DFT results

AM05 gives CoAgCu2 (space group Pmm2) (-0.8% uniaxial strain along [001]) a magnetic moment of 0.37 μ_B/atom.
SevenNet-l3i5 (machine-learned potential) gives Ag3Cu3Sn2 (space group Pmm2) (shear strain of +1.5% between the [010] and [001] directions) an energy difference ΔE with respect to the unstrained lattice of 0.160 meV/atom and a τ of 0.200 GPa.